1. Ca5Sn2As [I4/mcm]: r2SCAN first-neighbor distance r(Sn–Sn) 2.88 Å, minimum Ca–Sn interatomic distance 3.16 Å, minimum Ca–As interatomic distance 3.34 Å
2. Rb2NaNiF6 [I4/mmm]: r2SCAN+U minimum Ni–F interatomic distance 1.82 Å, minimum Na–F interatomic distance 2.25 Å, minimum Rb–F interatomic distance 2.92 Å